tetragonal Ti$_2$O (dititanium monoxide) (space group P4$_2$/mnm) | optB88-vdW+U | density of states within about 0.2 eV of the Fermi level 0.639 states/eV per atom
B2 TiCo (space group Pm-3m), +1% biaxial strain in the (110) plane | r2SCAN+SOC | density of states within about 0.2 eV of the Fermi level 0.600 states/eV per atom | largest spin moment on one atom 1.389 μB | largest orbital moment on one atom, in size 0.040 μB